Computed values

According to HSE06 on r2SCAN geometries, an O atom (bonded to 1 In and 2 Ga at 1.89 to 2.18 Å) in amorphous In-Ga mixed oxide with a molar In-to-Ga ratio of 2:1 (melt-quench model no. 1, without defects) (remark: such values missed their lab check; a learned potential made the glass) has a quadrupole coupling C_Q of ¹⁷O of 6.01 MHz.
According to r²SCAN, an extra Ru atom in amorphous Y2Si2O7 (charge +2, Fermi level at mid-gap, mean over cells' lowest sites) (remark: not checked against measurements; a learned potential made the glass) has a solution energy (against bulk Ru) of 3.26 eV and a solution energy (against a free Ru atom) of -3.01 eV.
At the ωB97M-V//ωB97X-D3(BJ) level, the gas-phase ion-pair formation e⁻ + Al(MeCp)Me2 → AlMe2⁺ + MeCp⁻ + e⁻ (remark: not checked against measurements) shows a thermochemical threshold energy at 0 K of 7.86 eV.
According to r2SCAN+SOC + Boltzmann transport with a constant mean free path, Sc₂Ni₂Sn (#127) (structure optimized with r2SCAN) (remark: the same calculation in r2SCAN missed its lab check; the mean Hall coefficient's sign depends on the scattering that is assumed; so anisotropic that a polycrystal's value can lie far from the mean) has an ordinary weak-field Hall coefficient at 295 K (negative if electron-like) (field along a) of -0.322 ×10⁻¹⁰ m³/C, an ordinary weak-field Hall coefficient at 295 K (negative if electron-like) (field along c) of -5.31 ×10⁻¹⁰ m³/C and an ordinary weak-field Hall coefficient at 295 K (negative if electron-like) (averaged over directions) of -1.99 ×10⁻¹⁰ m³/C.
According to r2SCAN+rVV10, the Sc-for-Ga and O-for-N co-substitution pair at the (101̄0) 180° domain wall of wurtzite-structure GaN (zigzag inversion domain boundary IDB*, charge state +1, defect at fractional coordinates (0.333, 0.667, 0) and (0.333, 0.667, -0.5) of the non-polar parent cell, one defect per 99 Å² of wall) has a shortest bond of O (in its preferred domain) of 2.01 Å and a Bader charge of O (in its preferred domain) of -1.37 e.
According to PBEsol, wurtzite GaN doped with 33.3% Sc on the cation sites, with the dopants aligned in continuous columns along the c axis (zero stress, Ga₃₂Sc₁₆N₄₈ supercell, homogeneous polarization switching via the layered hexagonal phase) has a spontaneous polarization (half the charge switched along c) of 116.6 μC/cm².
At the optB88-vdW//rev-vdW-DF2 level, the reaction SiH4* + F* → SiH3* + HF* on Si-terminated IrSi(011) (axes b < a < c) (remark: not checked against measurements) shows a reaction energy (each species adsorbed separately) of 0.35 eV.
At the PBEsol on r2SCAN+rVV10 geometries level, substitutional Er_Hf defect at the (010) 180° domain wall of Pca2_1 Hf₀.₅Zr₀.₅O₂ (wall propagation by O passage through the cation plane, tetragonal mode flipped with zero polar-layer shift (local Pbca stacking), (001)-layered cations, defect charge -1, located at (0, 0, 0) of the nonpolar prototype cell, areal defect density 1/(53 Å²)) (remark: not checked against measurements) shows a barrier for the same area of wall without the defect of 0.729 eV.
At the r2SCAN+rVV10 level, the reaction Hf(OiPr)4 → C12H27HfO4* + H* (by C-H scission; Hf(OiPr)4 = tetraisopropoxohafnium) on bare C54-TiSi2(001) (1.57 nm² cell) (remark: this method missed its lab check on barriers; the slab has a lower form) shows a transition-state energy (relative to the separated reactants) of -3.08 eV.
At the r2SCAN on HSE06 geometries level, N on O's site in theta-Al2O3 (C2/m) (charge 0, spin 1/2, on the O site with 3 Al at a mean 1.79 Å, about Cs symmetry, nucleus: Al with 3 O at 1.75 to 1.79 Å and 1 N at 1.82 Å, 1.82 Å from the atom with the most spin, mean of 2 alike) (remark: the isotropic part lacks core polarization) shows an isotropic ²⁷Al hyperfine coupling a of -36.6 MHz and an axial ²⁷Al hyperfine coupling b (A∥ = a + 2b) of -0.70 MHz.
According to PBEsol + Boltzmann transport with a constant mean free path, NiPdSi (P-62m) (r2SCAN structure) (remark: the same calculation in r2SCAN missed its lab check; the mean Hall coefficient's sign depends on the scattering that is assumed) has an ordinary weak-field Hall coefficient at 295 K (negative if electron-like) (field along a) of 7.76 ×10⁻¹⁰ m³/C, an ordinary weak-field Hall coefficient at 295 K (negative if electron-like) (field along c) of -6.54 ×10⁻¹⁰ m³/C and an ordinary weak-field Hall coefficient at 295 K (negative if electron-like) (averaged over directions) of 2.99 ×10⁻¹⁰ m³/C.
At the rev-vdW-DF2//r2SCAN+rVV10 level, the reaction O-H* + Ru(cymene)(chd) → O-Ru(cymene)(chd·H)* (Ru(cymene)(chd) = (1,3-cyclohexadiene)(p-cymene)ruthenium) at a full inhibitor layer of acetic acid (bound by AcOH + OH* → C2H3O2* + H2O; 0.7 per nm²) on methylated amorphous SiO₂ with 2.8 Si-CH₃/nm² and 1.4 OH/nm² (model of SiOCH) (slab cell with a surface area of 1.45 nm²) (remark: not checked against measurements; from a constrained structure, not a true saddle; one patch of a glass that a learned potential made; the slab may have a lower form) shows a transition-state energy (relative to the separated reactants) of 1.27 eV, an activation barrier (from the adsorbed state) of 1.96 eV and a shift of the transition-state energy by the inhibitor (inhibited less uninhibited surface, each at its best site) of 1.14 eV.
According to r2SCAN with HSE06 band edges, K incorporated on the C sublattice (K_{C}) in zinc-blende silicon carbide (μ_i = μ_i(pure element) for every species) (remark: not converged with the cell's size; an unsure finite-size correction; not checked against measurements) has a formation energy with Fermi level in mid gap of 9.83 eV and a most stable charge with Fermi level in mid gap of 3 e.
According to rev-vdW-DF2, an ordered monolayer of the thiol C11H22S (R-SH → RS* + ½ H2, R = undec-10-enyl) on bare Ru(0001) (remark: not checked against measurements; a small difference, which magnifies errors) has a reaction energy per added molecule (on going from 3.97 to 4.54 per nm², negative if favourable) of -3.0 eV and a reaction energy per added molecule (on going from 4.54 to 5.29 per nm², negative if favourable) of -2.6 eV.
According to r²SCAN, Mg-doped InP (F-43m, 6.25% of In sites substituted, 1.2×10²¹ cm⁻³) (non-SOC calculation, ordered array of charge-neutral dopants, undoped r2SCAN+rVV10 cell parameters) (remark: not checked against measurements) has a Fermi level below the valence band edge (undoped host with as many holes in rigid bands) of 0.273 eV and a density of states at the Fermi level (undoped host with as many holes in rigid bands) of 7.1e+21 per eV per cm³.
According to B2GP-PLYP-D3(BJ)//ωB97X-D3(BJ), the gas-phase electron-impact dissociative ionization In(OH₂) + e⁻ → H₂O⁺ + In + 2e⁻ (remark: not checked against measurements) has a thermochemical threshold energy at 0 K of 12.60 eV.
According to harmonic transition-state theory on optB88-vdW//rev-vdW-DF2, dissociation of adsorbed CHC into adsorbed C2 and an adsorbed H atom on Si-terminated MnP-type RhSi(011) (axes b < a < c) (remark: the same calculation in rev-vdW-DF2 missed its lab check on barriers) has a log10 of the forward rate constant in s⁻¹ (200 °C) of -4.5, a log10 of the forward rate constant in s⁻¹ (300 °C) of -1.4, a log10 of the forward rate constant in s⁻¹ (400 °C) of 0.9 and a log10 of the backward rate constant in s⁻¹ (300 °C, per site at unit coverages) of 4.4.
At the B3LYP-D4/C-PCM level, the third transition state in the aqueous cleavage of the Si-Si bond of SiHF2-SiH3 (a cluster model of silicon) by OH⁻ (3 further explicit waters, etchant at 1 mol/L, associative path; at this point: 2 H transfers) shows a Si-Si distance (bond to the leaving group) of 4.555 Å and a magnitude of the imaginary frequency of 554 cm-1.
At the optB88-vdW//rev-vdW-DF2 level, an adlayer of PF3 on Si-terminated PtSi(011) (axes b < a < c) (1.58 nm² cell) (remark: not checked against measurements) shows a mean adsorption energy per adsorbate (negative if bound) (0.6 per nm²) of -0.45 eV and a mean adsorption energy per adsorbate (negative if bound) (5.1 per nm²) of -0.58 eV.
At the detailed balance with unit sticking on r2SCAN+rVV10//rev-vdW-DF2 level, CH3Br adsorbed on Si-terminated tetragonal MoSi2(112) (remark: the same calculation in rev-vdW-DF2 missed its lab check on binding energies) shows a log10 of the desorption rate constant in s⁻¹ (200 °C) of 10.1, a log10 of the desorption rate constant in s⁻¹ (300 °C) of 10.8 and a log10 of the desorption rate constant in s⁻¹ (400 °C) of 11.2.
According to r2SCAN+rVV10, m-HfO₂ (space group P21/c) with substitutional Y at 6.25% of cation sites and F at 3.12% of anion sites (σ = 0, single SQS configuration, Hf₃₀Y₂O₆₂F₂) (remark: not checked against measurements) has a mean optical permittivity of 4.48.
According to PBEsol, vacancy-compensated Sr-doped Pca2₁ ZrO₂, Sr on 3.12% of cation sites and vacancies on 1.56% of O sites ((001) film, -1% epitaxial strain, one Zr₃₁SrO₆₃ SQS supercell) (remark: not checked against measurements) has a lattice constant a of 5.214 Å, a lattice constant b of 5.005 Å and a lattice constant c of 5.129 Å.
At the ωB97M-V//ωB97X-D3(BJ) level, dissociative ionization of gas-phase PdF₃ by electron impact to give PdF₂⁺ + F + 2e⁻ (remark: not checked against measurements; a ground state's spin is unsure) shows a thermochemical threshold energy at 0 K of 13.40 eV.
At the r²SCAN level, vacancy-compensated Al-doped Pca2₁ ZrO₂, Al on 6.25% of cation sites and vacancies on 1.56% of O sites (in-plane cell vectors of the polar phase's (001) plane scaled by 0% biaxial strain, own orientation of lowest energy, one special quasi-random Zr₃₀Al₂O₆₃ cell) (remark: not checked against measurements) shows an energy relative to the polar Pca21 film of 0.0 meV per formula unit.
According to r²SCAN, an isolated 3.08 nm thick (111) slab of silver (#225) (13 atomic layers thick, [101̄] transport at 300 K, states projected onto atom-centered spheres) has a share of the ballistic conductance (layer 7 from the top) of 7.7 %.
According to scalar-relativistic PBE0, a pair of neutral Be and Nb atoms in vacuum (lowest-energy state found, with respect to the isolated atoms) (remark: not checked against measurements) has an interaction energy (1.4 Å apart) of 5.916 eV, an interaction energy (1.5 Å apart) of 3.905 eV, an interaction energy (1.6 Å apart) of 2.561 eV, an interaction energy (1.8 Å apart) of 0.495 eV, an interaction energy (2 Å apart) of -0.580 eV and an interaction energy (2.2 Å apart) of -0.939 eV.
According to RPBE//rev-vdW-DF2, splitting of chemisorbed CHCCHCO into adsorbed CCCHCO and a hydrogen adatom on Si-terminated CoSi₂(111) has an activation barrier from the adsorbed reactant of 1.41 eV and an energy of the transition state relative to the gas-phase reactant of -0.47 eV.
At the HSE06 level, an In interstitial (Inᵢ) in indium phosphide (charge +2, spin 1/2, about Td symmetry, nucleus: P with 5 In at 2.62 to 2.69 Å, 2.62 Å from the atom with the most spin, mean of 4 alike) shows a net spin on the atom (in its Voronoi cell) of 0.053 electrons, a net s spin on the atom (in its PAW sphere) of 0.008 electrons, a net p spin on the atom (in its PAW sphere) of 0.013 electrons and a net d spin on the atom (in its PAW sphere) of 0.007 electrons.
According to B2GP-PLYP-D3(BJ)//ωB97X-D3(BJ), the gas-phase dissociative electron attachment e⁻ + AsH(NHMe)2 → As(NHMe)2 + H⁻ (remark: not checked against measurements) has a thermochemical threshold energy at 0 K of 2.34 eV.
According to LAK on r2SCAN geometries, a Zn atom (bonded to 5 O at 1.92 to 2.50 Å) in non-crystalline In–Ga–Zn oxide with [In]:[Ga]:[Zn] = 2:1:3 (melt-quench model no. 1, without defects) (remark: such values missed their lab check; a learned potential made the glass) has a quadrupole coupling C_Q of ⁶⁷Zn of -22.4 MHz.
At the r2SCAN+SOC level, rock-salt tin monophosphide (structure optimized with r2SCAN) shows a ballistic conductance per area (across the (001) plane) of 0.727 ×10¹⁵ S/m², a ballistic conductance per area (across the (110) plane) of 0.831 ×10¹⁵ S/m² and a ballistic conductance per area (across the (111) plane) of 0.876 ×10¹⁵ S/m².
According to HSE06 on r2SCAN geometries, an O atom (neighbours Ga at 1.84 Å (which has 3 O), Ga at 1.93 Å (5 O), In at 2.14 Å (5 O); 5.65 Å from the defect) at an O vacancy holding one H (charge 0; as H on metal; the missing O was bonded to 1 Ga and 3 Zn; nearest metals Ga at 1.8 Å, Zn at 2.0 Å, Zn at 2.0 Å, Zn at 2.6 Å and In at 3.3 Å) in non-crystalline In–Ga–Zn oxide with [In]:[Ga]:[Zn] = 1:3:6 (remark: not checked against measurements; a learned potential made the glass; this form is never the stable one in HSE06) has an isotropic ¹⁷O hyperfine coupling of -52.3 MHz, a principal ¹⁷O hyperfine value (smallest in size) of -36.0 MHz, a principal ¹⁷O hyperfine value (middle in size) of -36.8 MHz and a principal ¹⁷O hyperfine value (largest in size) of -84.1 MHz.